{"compound": "Si-for-Mo substitution in a freestanding 2H-phase MoSe2 monolayer", "method": "HSE", "remark": "the spin is unsure; such sites, shapes and spins missed their lab check", "net spin moment (charge 0) [μB]": 2}
{"compound": "Al adsorbed on free-standing single-layer 2H-WS2", "method": "HSE", "remark": "a carrier spreads over the cell; such sites, shapes and spins missed their lab check", "net spin moment (charge 0) [μB]": 1, "distance from the Al atom to its nearest neighbour, S (charge 0) [Å]": 2.62, "height of the Al atom above the sheet's outer atomic plane (charge 0) [Å]": 1.84, "Bader charge of the Al atom (charge 0) [e]": 0.95}